| crystal | space group | theory | remark | effective mass of electrons [m0] |
|---|---|---|---|---|
| VNIBr3 | P-1, triclinic | rVV10 | doubtful | 3.84 |